DFT results

| compound | space group | case | functional | remark | result |
|---|---|---|---|---|---|
| rhombohedral Bi2Te3 | R-3m | Pt on Bi's site | DD-RSH-CAM | - | distance from the Pt atom to its nearest neighbour, Te (charge +1) 2.70 Å; displacement of the Pt atom from the lattice site (charge +1) 0.34 Å; distance from the Pt atom to its nearest neighbour, Te (charge -1) 2.66 Å; displacement of the Pt atom from the lattice site (charge -1) 0.26 Å |
| unsupported monoclinic θ-Al2O3(010) film (C2/m, 10 cation layers) | - | indexed in a 11.8 × 2.9 × 5.6 Å basis, double-sided H2O adsorption, 6 per side per 64 Å² cell | r²SCAN+rVV10 | not checked against measurements | surface stress along the cell's 5.61 Å edge (positive if tensile) -0.74 N/m; surface stress perpendicular to the cell's 5.61 Å edge (positive if tensile) -0.82 N/m; magnitude of the shear surface stress along the cell's 5.61 Å edge 0.36 N/m |
| bare bixbyite Y2O3(111) | - | surface Y atom (bonded to 5 O, and to Cl of the adsorbate; 1.1 Å below the adsorbate-free surface's top heavy atom; Y-O 2.17 to 2.55 Å, Y-adsorbate Cl 2.91 Å) beside reacted HfCl4 (split into Cl3Hf (on O and Y) and Cl (on Y)), coverage 0.52 per nm² | PBEsol ΔSCF on r²SCAN+rVV10 geometries | its lab check passed, but had no case like this; other products may be lower; less sure for a transition metal in a compound | core-level Y 3d5/2 binding-energy shift (relative to the substrate's own line) 0.67 eV |
| the aqueous oxidation of the Si-H bond of Si(SiH3)3-H (a cluster model of silicon) by HO2⁻ | - | 6 further explicit waters, etchant at 1 mol/L, one-step oxidation | ωB97M-V/SMD//B3LYP-D4 | this method missed its lab check | Gibbs energy of the reactant complex relative to the separated reactants (25 °C) 15.2 kJ/mol; Gibbs energy of the product complex relative to the separated reactants (25 °C) -399.8 kJ/mol |